DFT results

When CaPdAu2 in P4/mmm is calculated with DFT-r2SCAN, the average interband dielectric loss factor ε″ over the 800–2500 nm band is 36.
We ran DFT-r2SCAN on ErPdSi in Pmmn, No. 59 and found that its average interband dielectric loss factor ε″ over the 800–2500 nm band is 24.
When YCoGa3Ge in I4mm, No. 107 is calculated with DFT-r2SCAN, the average interband dielectric loss factor ε″ over the 800–2500 nm band is 36.
We ran DFT-r2SCAN on LaPd2Si in Pnma and found that its average interband dielectric loss factor ε″ over the 800–2500 nm band is 29.
We ran DFT-r2SCAN on Sc5CoRu4 in P4/mmm, No. 123 and found that its average interband dielectric loss factor ε″ over the 800–2500 nm band is 24.
We ran r2SCAN+rVV10 on Ba2Ag3AuSb4 in P-4m2, No. 115 and found that its average interband dielectric loss factor ε″ over the 800–2500 nm band is 14.
When Ho5Si3B in P63/mcm, No. 193 is calculated with DFT-r2SCAN, the average interband dielectric loss factor ε″ over the 800–2500 nm band is 25.
We ran DFT-r2SCAN on NiIr2Pt in Pmm2, No. 25 and found that its average interband dielectric loss factor ε″ over the 800–2500 nm band is 100.
When V3Cr2Ni in P4/mmm, No. 123 is calculated with DFT-r2SCAN, the average interband dielectric loss factor ε″ over the 800–2500 nm band is 39.
When Zr6AlSn in P-6m2, No. 187 is calculated with DFT-r2SCAN, the average interband dielectric loss factor ε″ over the 800–2500 nm band is 49.
We ran DFT-r2SCAN on Ba2Zn3GaGe4 in P-4m2, No. 115 and found that its average interband dielectric loss factor ε″ over the 800–2500 nm band is 17.
We ran DFT-r2SCAN on Y4RhSb in P21/m and found that its average interband dielectric loss factor ε″ over the 800–2500 nm band is 30.
When Eu2AgSi3 in Fddd is calculated with DFT-r2SCAN, the average interband dielectric loss factor ε″ over the 800–2500 nm band is 18.
When SrIr2Zn2B in P4/mmm, No. 123 is calculated with DFT-r2SCAN, the average interband dielectric loss factor ε″ over the 800–2500 nm band is 11.
We ran r2SCAN+rVV10 on Ba2CuSb3 in Fmmm, No. 69 and found that its average interband dielectric loss factor ε″ over the 800–2500 nm band is 15.
When Hf3Ru4Ga in Pmmm, No. 47 is calculated with DFT-r2SCAN, the average interband dielectric loss factor ε″ over the 800–2500 nm band is 17.